According to scalar-relativistic PBE0, the fluorine–hafnium neutral-atom pair in isolation (lowest electronic state found, spin-unrestricted) (remark: unlike r2SCAN's) has a twice the total spin projection (2S_z) at 0.8 Å of 3.
At the scalar-relativistic r²SCAN level, the helium–barium neutral-atom pair in isolation (lowest electronic state found, spin-unrestricted) (remark: spin-contaminated, so the true ground state's may differ) shows a twice the total spin projection (2S_z) at 0.1 Å of 2, a twice the total spin projection (2S_z) at 0.5 Å of 0.00, a twice the total spin projection (2S_z) at 0.6 Å of 0.00 and a twice the total spin projection (2S_z) at 3.75 Å of 0.00.